Simulation summary

Task: estimate the one-shot HSE06 on r2SCAN+rVV10 orbitals and geometries result for a free-standing (010) slab of polar orthorhombic (Pca21) ZrO₂ with 6 cation layers (c as the polar axis, uptake of 2 H₂O per surface in a 27 Å² cell) (remark: the same calculation in r2SCAN+rVV10 missed its lab check).
Answer: surface energy γ (mean of both faces, relative to the crystal and free H2O at 0 K) -0.05 J/m2 and mean H₂O uptake energy per molecule, relative to the adsorbate-free film (negative if downhill) -1.506 eV